Within r²SCAN, nickel selenide (Ni2Se3) (space group No. 163) is found to have a (ρλ)_max (worst transport axis) of 34.2 ×10⁻¹⁶ Ω m² and a charge-current spin polarization P_j of 2 %.
Eu2SiN3 (space group No. 64) was studied in r²SCAN, where its (ρλ)_max (worst transport axis) equals 80.4 ×10⁻¹⁶ Ω m² and its charge-current spin polarization P_j equals 100 %.
Within r²SCAN, the La-Pd-Ga compound La3Pd2Ga2 (space group No. 57) is found to have a (ρλ)_max (worst transport axis) of 47.4 ×10⁻¹⁶ Ω m².
lanthanum palladium silver silicide (LaPdAgSi2) (space group No. 119) was studied in r²SCAN, where its (ρλ)_max (worst transport axis) equals 16.8 ×10⁻¹⁶ Ω m².
Within r²SCAN, the Y-Ag-Sn compound Y6Ag5Sn (space group No. 71) is found to have a (ρλ)_max (worst transport axis) of 29.2 ×10⁻¹⁶ Ω m².
ZnGe2As3 (space group No. 9) was studied in r²SCAN, where its (ρλ)_max (worst transport axis) equals 60.7 ×10⁻¹⁶ Ω m².
the Hf-Nb-Zn compound HfNb2Zn6 (space group No. 166) was studied in r²SCAN, where its (ρλ)_max (worst transport axis) equals 35.2 ×10⁻¹⁶ Ω m².
Within r2SCAN+rVV10, Ba2SiP3 (space group No. 64) is found to have a (ρλ)_max (worst transport axis) of 184 ×10⁻¹⁶ Ω m².
Within r²SCAN, the Au-Zn-Ga compound Au5Zn5Ga2 (space group No. 2) is found to have a (ρλ)_max (worst transport axis) of 17.3 ×10⁻¹⁶ Ω m².
Hf7B6C3 (space group No. 65) was studied in r²SCAN, where its (ρλ)_max (worst transport axis) equals 93.8 ×10⁻¹⁶ Ω m².
strontium magnesium silver germanide (SrMgAgGe2) (space group No. 119) was studied in r²SCAN, where its (ρλ)_max (worst transport axis) equals 25.1 ×10⁻¹⁶ Ω m².
LaCo2Ga (space group Pmma) was studied in r²SCAN, where its (ρλ)_max (worst transport axis) equals 40.1 ×10⁻¹⁶ Ω m².
the Ta-Ni-Cu compound Ta2Ni9Cu (space group No. 123) was studied in r²SCAN, where its (ρλ)_max (worst transport axis) equals 35.4 ×10⁻¹⁶ Ω m² and its charge-current spin polarization P_j equals -7 %.
calcium cerium tantalum nitride (Ca2CeTaN4) (space group No. 10) was studied in r²SCAN, where its (ρλ)_max (worst transport axis) equals 32.8 ×10⁻¹⁶ Ω m².
the Nb-Ni-Cu compound Nb2Ni3Cu (space group No. 194) was studied in r²SCAN, where its (ρλ)_max (worst transport axis) equals 15.6 ×10⁻¹⁶ Ω m² and its charge-current spin polarization P_j equals -9 %.
Within r²SCAN, the Ba-Ag-Al compound Ba2Ag12Al5 (space group No. 166) is found to have a (ρλ)_max (worst transport axis) of 21.9 ×10⁻¹⁶ Ω m².
Mg8Ag2Sn (space group Imm2) was studied in r²SCAN, where its (ρλ)_max (worst transport axis) equals 19.8 ×10⁻¹⁶ Ω m².
Within r²SCAN, the Y-Pd-Ga compound Y3Pd3Ga (space group No. 12) is found to have a (ρλ)_max (worst transport axis) of 35.8 ×10⁻¹⁶ Ω m².
the Ti-Zn-In compound Ti5Zn6In (space group No. 71) was studied in r²SCAN, where its (ρλ)_max (worst transport axis) equals 66.9 ×10⁻¹⁶ Ω m².
Within r²SCAN, the Mg-Ni-In compound Mg4Ni2In3 (space group No. 12) is found to have a (ρλ)_max (worst transport axis) of 24.1 ×10⁻¹⁶ Ω m².
Within r²SCAN, the Y-Cr-Fe compound YCrFe11 (space group No. 44) is found to have a (ρλ)_max (worst transport axis) of 26.3 ×10⁻¹⁶ Ω m² and a charge-current spin polarization P_j of 69 %.
Within r²SCAN, Y3Mg7Ru (space group P63/mmc) is found to have a (ρλ)_max (worst transport axis) of 26.9 ×10⁻¹⁶ Ω m².
the Ti-Ni-Pt compound Ti2Ni3Pt4 (space group No. 12) was studied in r²SCAN, where its (ρλ)_max (worst transport axis) equals 20.4 ×10⁻¹⁶ Ω m² and its charge-current spin polarization P_j equals 19 %.
eta2-CuAl (space group No. 12) was studied in r²SCAN, where its (ρλ)_max (worst transport axis) equals 16.2 ×10⁻¹⁶ Ω m².
Within r²SCAN, the Mn-Co-Ru compound Mn5Co6Ru (space group No. 65) is found to have a (ρλ)_max (worst transport axis) of 14.7 ×10⁻¹⁶ Ω m² and a charge-current spin polarization P_j of 63 %.
Within r²SCAN, HfZrNb2Ge2 (space group I4mm) is found to have a (ρλ)_max (worst transport axis) of 18.7 ×10⁻¹⁶ Ω m².
Within r²SCAN, the Pd-Cu-Sn compound Pd3Cu2Sn (space group No. 65) is found to have a (ρλ)_max (worst transport axis) of 17.2 ×10⁻¹⁶ Ω m².
the La-Ag-Au compound La6AgAu (space group No. 139) was studied in r²SCAN, where its (ρλ)_max (worst transport axis) equals 106 ×10⁻¹⁶ Ω m².
Within r2SCAN+rVV10, La3N2 (space group P-3m1) is found to have a (ρλ)_max (worst transport axis) of 30.1 ×10⁻¹⁶ Ω m² and a charge-current spin polarization P_j of -7 %.
Within r²SCAN, the La-Rh-Cu-Sn compound La2RhCu3Sn4 (space group No. 115) is found to have a (ρλ)_max (worst transport axis) of 25.7 ×10⁻¹⁶ Ω m².
Within r²SCAN, the Rh-Au-Ga compound Rh4AuGa3 (space group No. 123) is found to have a (ρλ)_max (worst transport axis) of 15.7 ×10⁻¹⁶ Ω m².
Within r²SCAN, the W-Ni-Pt compound WNi4Pt5 (space group No. 123) is found to have a (ρλ)_max (worst transport axis) of 32.8 ×10⁻¹⁶ Ω m².